Computed values

1. cubic Si (silicon) (Fd-3m, #227), Be_Si at the 90° Shockley partial, Burgers vector 1/6⟨112⟩, line along ⟨110⟩, glide plane (111), core structure: glide set, with the single-period reconstruction, one defect per 15.4 Å of line: HSE06 on r2SCAN geometries (remark: the same calculation in r2SCAN missed its lab check; the clean core has a lower form, which was corrected for) binding energy to the dislocation (positive = attractive) at a Fermi level 0.1 eV above the VBM 1.43 eV, binding energy to the dislocation (positive = attractive) at a Fermi level 0.98 eV above the VBM 0.28 eV
2. cubic InP (indium phosphide) (F-43m, #216), In-site As in the core of the 30° In-core Shockley partial, Burgers vector 1/6⟨112⟩, line along ⟨110⟩, glide plane (111), core structure: glide set, with its core atoms paired along the line, one defect per 16.7 Å of line: r2SCAN (remark: this method missed its lab check in Si; includes the potential of a charged line, which depends on the cell) binding energy to the dislocation, positive if they attract, Fermi level 65% of the way up the gap, charge +2 at the core and +1 in the bulk 1.64 eV, dislocation binding energy of the defect with charge +2, positive if attractive 2.00 eV, dislocation binding energy of the defect with charge +1, positive if attractive 1.48 eV